DFT results

Compound  System  Method  Remark  Result
gas-phase dipolar dissociation e⁻ + Mo(CO)₅(N₂) → Mo(CO)₅⁻ + N₂⁺ + e⁻  -  r²SCAN-D4//ωB97X-D3(BJ)  not checked against measurements  thermochemical threshold at 0 K 14.34 eV
amorphous Ga₂O₃  H atom (neighbours Ga at 1.77 Å (which has 4 O); nearest O at 1.86 and 2.54 Å) at interstitial H (charge 0; as H on metal; nearest metals Ga at 1.8 Å, Ga at 2.3 Å, Ga at 2.7 Å, Ga at 3.0 Å and Ga at 3.0 Å)  r²SCAN  a learned potential made the glass; this form is never the stable one in HSE06  local s spin magnetization inside the PAW sphere 0.233 electrons